First-principles data

Compound & Symmetry & Functional & Remark & Result \\
\hline
CaBiO$_2$I & Cmcm & MS1 & - & m$_e$* 0.58 mₑ \\
HfCoNiIn & I$\bar{4}$m2 & DFT (LDA) & - & net spin moment 0.0 Bohr magnetons per atom \\
ordered NaLaSe$_{0.5}$S$_{1.5}$ & Cm & r2SCAN0 & doubtful: it includes the strain energy of another functional's geometry & ΔH$_{mix}$ relative to NaLaSe$_2$ (R$\bar{3}$m) and NaLaS$_2$ (R$\bar{3}$m) 3.314 meV atom⁻¹ \\
ordered In$_{0.5}$Ga$_{0.5}$As$_{0.25}$Sb$_{0.75}$ & P$\bar{4}$m2 & DFT-HSE06 & - & calculated direct band gap 0.258 eV; shear modulus (VRH average) 30.11 GPa; Hill-averaged Young's modulus 75.57 GPa; C$_{11}$ 96.81 GPa; C$_{12}$ 19.72 GPa; C$_{13}$ 37.35 GPa \\